{"compound": "rock-salt potassium chloride", "system": "(001) slab, t_film = 12.5 Å", "method": "PBEsol", "mean distance to the closest neighbouring atom [Å]": 3.102, "distance between the top and bottom atomic planes of the slab [Å]": 9.377, "separation of the closest pair of atoms [Å]": 3.091}
{"compound": "ordered Cd0.6Hg0.2Mg0.1Zn0.1Te", "space_group": "No. 6", "method": "LAK", "calculated band-gap energy [eV]": 0.7}